Computed values

Bi1 Cs4 K2 P1 (space group No. 187) by hybrid DFT (HSE06) => theoretical minimum direct energy gap 0.74 eV, theoretical band-gap energy (incl. SOC) 0.31 eV, theoretical minimum vertical band gap in the presence of SOC 0.37 eV
EuTiO3Br (space group C2/m) by hybrid DFT (HSE06) => theoretical minimum direct energy gap 2.62 eV
Ag3CuF6 (space group R-3) by hybrid DFT (HSE06) => theoretical minimum direct energy gap 1.69 eV
C15H13AgN8O3 (space group No. 2) by r2SCAN+rVV10 => theoretical minimum direct energy gap 2.70 eV
K2 Se4 Sn1 Zn1 (space group No. 121) by hybrid DFT (HSE06) => theoretical minimum direct energy gap 2.85 eV, theoretical band-gap energy (incl. SOC) 2.64 eV, theoretical minimum vertical band gap in the presence of SOC 2.71 eV
Ga1 I6 Rb2 Sc1 (space group No. 148) by r2SCAN+rVV10 => theoretical minimum direct energy gap 2.15 eV, theoretical band-gap energy (incl. SOC) 2.06 eV
Hf1 O6 Sr1 W1 (space group No. 163) by DFT (r2SCAN) => theoretical minimum direct energy gap 4.01 eV, theoretical band-gap energy (incl. SOC) 3.84 eV
Cr3 Mn5 O16 (space group No. 8) by hybrid DFT (HSE06) => theoretical minimum direct energy gap 2.12 eV
Rb3ZnMn2F9 (space group P-3m1) by r2SCAN+U => theoretical minimum direct energy gap 4.14 eV
S4 Sc1 U1 (space group No. 12) by hybrid DFT (HSE06) => theoretical minimum direct energy gap 2.06 eV
ivsite (Na3(HSO4)(SO4)) by DFT (r2SCAN) => theoretical minimum direct energy gap 6.02 eV
HgZn2Se3 (space group Cc) by hybrid DFT (HSE06) => theoretical minimum direct energy gap 1.44 eV, theoretical band-gap energy (incl. SOC) 1.31 eV, theoretical minimum vertical band gap in the presence of SOC 1.31 eV